Simulation summary

PBEsol gives AuGaSe2 (C2) (on the lattice of AuInSe2) a softest optical mode frequency at q = 0 (negative if unstable) of 21.28 cm-1.
PBEsol gives In5AlP6 (P3m1, #156) a softest optical mode frequency at q = 0 (negative if unstable) of 34.70 cm-1.
HSE06 predicts that SrNiGa3 (I4mm, #107) has a softest optical mode frequency at q = 0 (negative if unstable) of 92.75 cm-1.
MACE-MPA-0 (machine-learned potential) gives Zn2Sc3InO8 (R-3m, #166) a softest optical mode frequency at q = 0 (negative if unstable) of 90.43 cm-1.
PBEsol gives CrCu8 (I4/mmm, #139) a softest optical mode frequency at q = 0 (negative if unstable) of 138.2 cm-1.
r2SCAN predicts that TaNb2Bi3 (I41md) has a softest optical mode frequency at q = 0 (negative if unstable) of 33.23 cm-1.
r2SCAN gives TaSi2 (Fddd) a softest optical mode frequency at q = 0 (negative if unstable) of 151.5 cm-1.
vdW-DF3-opt1 predicts that RbCs2As (Fm-3m) has a softest optical mode frequency at q = 0 (negative if unstable) of 52.01 cm-1.
PBEsol gives YNb2Al4 (I4/mmm, #139) a softest optical mode frequency at q = 0 (negative if unstable) of 130.0 cm-1, an ab-plane electron-phonon resistivity at 300 K of 36.70 μΩ cm, a phonon resistivity ρ_ph parallel to c at T = 300 K of 24.80 μΩ cm, a λ_e-ph of 0.484 and a mean free path of electrons at 300 K of 6.443 nm.
PET-OMat-S (machine-learned potential) gives Mg5Hg2S6Se (Imm2, #44) a softest optical mode frequency at q = 0 (negative if unstable) of 22.33 cm-1.
HSE06 gives FePd (I41/amd, #141) ((001) plane strained biaxially by +1%, remaining dimensions unchanged) a softest optical mode frequency at q = 0 (negative if unstable) of -213.5 cm-1.
Stillinger-Weber (force field) gives Cd2Zn2SeTe3 (R3m, #160) a softest optical mode frequency at q = 0 (negative if unstable) of 40.15 cm-1.
PET-OMAD-S+D3(BJ) (machine-learned potential) predicts that HfZr2S2Se4 (P3m1, #156) (under biaxial strain of +0.75% in the (0001) plane) has a softest optical mode frequency at q = 0 (negative if unstable) of 30.39 cm-1.
HSE06 gives SbAlF6 (R-3, #148) (constrained to the IrAlF6 lattice) a softest optical mode frequency at q = 0 (negative if unstable) of 115.9 cm-1.
MEAM (force field) predicts that V2Ni (Fmmm, #69) ((010) plane strained biaxially by +2%, remaining dimensions unchanged) (remark: doubtful: it relaxed to a cell whose proportions differ from the given one's by over 8%) has a softest optical mode frequency at q = 0 (negative if unstable) of 111.8 cm-1.
rVV10 predicts that ZrMoSe3Te (P3m1, #156) has a softest optical mode frequency at q = 0 (negative if unstable) of 17.95 cm-1.